Calculated properties

We ran HSE06 ΔSCF on r²SCAN geometries on an O atom (neighbours Zn at 1.92 Å (which has 4 O), In at 2.09 Å (4 O), In at 2.45 Å (6 O), In at 2.48 Å (5 O); 2.73 Å from the defect) at an O vacancy (charge +2; the missing O was bonded to 2 In and 1 Zn; nearest metals In at 2.2 Å, Zn at 2.3 Å, In at 2.4 Å, Ga at 3.2 Å and In at 3.5 Å) in reduced-density amorphous InGaZnO4 (ρ = 4.75 g cm⁻³) (remark: not checked against measurements; a learned potential made the glass; includes a lasting rearrangement of the glass; without the cell's charged background, about 0.2 eV higher per unit of positive charge) and found that its O 1s core-level binding energy shift relative to the O average in the defect-free film is 0.05 eV.